Simulation summary

[PET-MAD-S 1.6 (machine-learned potential)] indium bismuth vanadium oxide (InBiV2O8) (space group I-4m2) (remark: doubtful: the cell and its end members may not have kept one structure): ΔE_mix vs. I41/amd BiVO4 and I41/amd InVO4 = 27.06 meV/atom